one-shot HSE06 on r2SCAN+rVV10 orbitals and geometries run on a free-standing (010) film of 6 cation layers cut from polar orthorhombic (Pca21) Hf0.5Zr0.5O2, polar axis c, Hf and Zr in alternate planes, 2×1 cell, bare, doped with 1 Ti for Hf per 53 Å² cell, dopants in the outermost cation layer (remark: the same calculation in r2SCAN+rVV10 missed its lab check) finished: segregation energy ΔE_seg with respect to the slab's middle layers (negative values favour segregation) = -0.723 eV per Ti